Simulation summary

PBE+D3(BJ) run on 2H-tungsten(IV) sulfide, S-site Sb (Sb(S)), under +2.4% of biaxial strain in the (0001) plane, 1 in 16 (remark: doubtful: the moment doesn't fit the electron count, so bands are partly filled on this k-mesh) finished: total magnetic moment per cell = 0.671 Bohr magnetons, highest spin moment of any atom = 0.090 Bohr magnetons
r2SCAN+D3(BJ) run on ZnTiO3 (zinc metatitanate) [#33], Ti-site Al (Al(Ti)), 1 in 8 finished: total magnetic moment per cell = 1 Bohr magnetons, highest spin moment of any atom = 0.182 Bohr magnetons
PBE run on AlGaSc2O6 [#146], neutral missing Al atom (v(Al)), 40-atom cell finished: total magnetic moment per cell = 3 Bohr magnetons, highest spin moment of any atom = 0.349 Bohr magnetons
PBE+D3(BJ) run on ordered Sn0.5Ge0.5C, neutral missing Ge atom (v(Ge)) in a sheet, 32-atom cell finished: total magnetic moment per cell = 4 Bohr magnetons, highest spin moment of any atom = 0.521 Bohr magnetons
LDA run on ZrSiC2 [#156], Zr-site Ta (Ta(Zr)) (site 1 of 2), 1 in 8 (remark: doubtful) finished: total magnetic moment per cell = 0.457 Bohr magnetons, highest spin moment of any atom = 0.024 Bohr magnetons
rev-vdW-DF2 run on GeSb2Se2Te2 [#160], neutral missing Ge atom (v(Ge)), 28-atom cell (remark: doubtful) finished: total magnetic moment per cell = 0.287 Bohr magnetons, highest spin moment of any atom = 0.032 Bohr magnetons
PBEsol run on sulvanite-type copper niobium sulfide, neutral antisite Cu on the Nb sublattice (Cu(Nb)), 32-atom cell finished: total magnetic moment per cell = 1.998 Bohr magnetons, highest spin moment of any atom = 0.245 Bohr magnetons
optB86b-vdW run on Ga2AlN3 [Imm2], neutral N vacancy (next to 2 Al and 2 Ga), 30-atom cell (remark: doubtful) finished: total magnetic moment per cell = 0.332 Bohr magnetons, highest spin moment of any atom = 0.048 Bohr magnetons
PBE run on HfGeO4 [I41/a], Al substituting for Ge, 12.5% Al finished: total magnetic moment per cell = 0.999 Bohr magnetons, highest spin moment of any atom = 0.092 Bohr magnetons
PBE run on cubic pyrochlore yttrium digermanate, Ge-site Al (Al(Ge)), 1 in 8 finished: total magnetic moment per cell = 1 Bohr magnetons, highest spin moment of any atom = 0.062 Bohr magnetons
LDA run on SnTiS4 [#156], Sn-site vanadium, 1 in 4 (remark: doubtful: the moment doesn't fit the electron count, so bands are partly filled on this k-mesh) finished: total magnetic moment per cell = 0.778 Bohr magnetons, highest spin moment of any atom = 0.588 Bohr magnetons
LAK run on Sn2SeO3 [#166], Se-site P (P(Se)), 1 in 4 finished: total magnetic moment per cell = 1 Bohr magnetons, highest spin moment of any atom = 0.352 Bohr magnetons
r2SCAN+rVV10 run on Bi2Sb2SeTe5 [#8], neutral missing Sb atom (v(Sb)) (next to 3 Se and 3 Te), 30-atom cell (remark: doubtful) finished: total magnetic moment per cell = 0.013 Bohr magnetons, highest spin moment of any atom = 0.001 Bohr magnetons
PBEsol run on MgCr2O4 (magnesium chromite) [#141], O-site Cl (Cl(O)), 1 in 16 (remark: doubtful) finished: total magnetic moment per cell = 0.115 Bohr magnetons, highest spin moment of any atom = 2.408 Bohr magnetons
PBE run on 2H delafossite copper indium oxide, neutral missing In atom (v(In)), 32-atom cell finished: total magnetic moment per cell = 2.998 Bohr magnetons, highest spin moment of any atom = 0.225 Bohr magnetons
r2SCAN run on FeOF (iron(III) oxyfluoride) [#31], neutral missing O atom (v(O)), 24-atom cell finished: total magnetic moment per cell = 0.023 Bohr magnetons, highest spin moment of any atom = 3.928 Bohr magnetons
PBE run on SrHBr (strontium hydride bromide) [#129], neutral Br self-interstitial (Br(i)), 24-atom cell (remark: doubtful: a label or description may not fit the structure that was computed) finished: total magnetic moment per cell = 1 Bohr magnetons, highest spin moment of any atom = 0.054 Bohr magnetons
HSE06 run on VNbTa2N4 [#8], neutral missing Ta atom (Va(Ta)) (site 1 of 2), 24-atom cell finished: total magnetic moment per cell = 1.152 Bohr magnetons, highest spin moment of any atom = 0.978 Bohr magnetons
RPBE run on ordered LiCl0.75Br0.25 [#65], Br-site Te (Te(Br)), 1 in 4 (remark: doubtful) finished: total magnetic moment per cell = 0.332 Bohr magnetons, highest spin moment of any atom = 0.133 Bohr magnetons
PBE run on RuSc2LaO6 [#146], O-site P (P(O)) (3-fold site), 1 in 24 finished: total magnetic moment per cell = 4.992 Bohr magnetons, highest spin moment of any atom = 0.913 Bohr magnetons
HSE06 run on MoWSe3Te [#156], Mo-site Sb (Sb(Mo)), 1 in 4 (remark: doubtful: the moment doesn't fit the electron count, so bands are partly filled on this k-mesh) finished: total magnetic moment per cell = 0.514 Bohr magnetons, highest spin moment of any atom = 0.134 Bohr magnetons
PBE run on RuOsAs4 [#10], neutral missing As atom (v(As)) (next to 1 As, 2 Os and 1 Ru), 24-atom cell (remark: doubtful) finished: total magnetic moment per cell = 0.238 Bohr magnetons, highest spin moment of any atom = 0.030 Bohr magnetons
PBEsol run on GaPtMn [#194], neutral missing Ga atom (v(Ga)), 36-atom cell (remark: doubtful) finished: total magnetic moment per cell = 41.56 Bohr magnetons
LDA run on Al4P3As [R3m], Te substituting for P (site 2 of 3), 1 in 12 (remark: doubtful) finished: total magnetic moment per cell = 0.000 Bohr magnetons, highest spin moment of any atom = 0.000 Bohr magnetons